{"formula": "Nb in place of Hf at the 180° domain wall on (100) in polar orthorhombic (Pca21) HfO2", "case": "with the tetragonal pattern kept and the polar layers in register, charge +1, defect at (0, 0, 0) of the non-polar parent's cell, one defect per 51 Å² of wall, wall moving with oxygen staying in its cation tetrahedron", "xc": "LDA on r2SCAN+rVV10 geometries", "remark": "not checked against measurements; the fixed cell favours places midway through a step; depends on the cell's width; uncorrected for its images' field, which can attract the wall", "Eb (wall step through the defect, easier direction) [eV]": 0.483, "barrier to the wall stepping through the defect in the less favourable direction [eV]": 0.484, "overall migration barrier of the domain wall past the defect in the easier direction [eV]": 0.483, "overall barrier to wall passage through the defect, higher-barrier direction [eV]": 0.484}
{"formula": "BN adsorbed on Si-terminated C54-TiSi2(111)", "xc": "RPBE//rev-vdW-DF2", "remark": "the same calculation in rev-vdW-DF2 missed its lab check; the surface itself rearranges", "formation energy relative to BH₃(g), NH₃(g) and H₂(g) [eV]": -0.28}
{"formula": "reaction ZrCl2* + H* → ZrCl* + HCl* on Si-terminated ZrSi2(021) (axes c < a < b)", "xc": "optB88-vdW//rev-vdW-DF2", "remark": "the same calculation in rev-vdW-DF2 missed its lab check; the top lies below the separated reactants or products", "transition-state energy relative to the separately adsorbed reactants [eV]": 2.05}
{"formula": "amorphous Al2O3 on ZnO(11-20)", "case": "O atom (bonded to 3 Al at 1.78 to 1.84 Å; 5.0 Å into the amorphous Al2O3 from the interface) in a stack", "xc": "r2SCAN ΔSCF on HSE06 geometries", "remark": "atoms' shifts narrowly missed their lab check; one small model of the interface; includes this model's interface dipole", "O 1s core-electron binding energy shift (ΔCEBE), with the ZnO interior average set to zero [eV]": 0.07}